## USiS (P4/nmm), +1.6% biaxial strain in the (001) plane
HISS results
net magnetization: 0.7 μ_B/atom

## Y3FeInS7 (P63)
DFT (PBEsol) results
mean atomic volume: 20 Å3/atom

## ZrAuSb (Pnma)
DFT (PBEsol) results
D(E) averaged from about 0.4 eV below to about 0.4 eV above E_F: 0.436 states/eV per atom

## Ba2PdS (R-3m)
M05 results
computed smallest valence-to-conduction band gap at the same k-point: 1.668 eV

## W4Cr9 (R-3m), (0001) plane strained biaxially by -0.8%
DFT (PBEsol) results
mean atomic volume: 13 Å3/atom

## Zr4CdC2As (P-6m2)
r2SCAN meta-GGA results
D(E) averaged from about 0.2 eV below to about 0.2 eV above E_F: 0.528 states/eV per atom

## ZrNi6Zn (P-6m2)
DFT (PBEsol) results
net magnetization: 0.0 μ_B/atom

## Zr4InBi (Cmmm), (100) plane strained biaxially by +1%
r2SCAN meta-GGA results
longest Zr–neighbour distance in the first coordination sphere: 3.356 Å
strain along the (100) plane normal: -0.736 %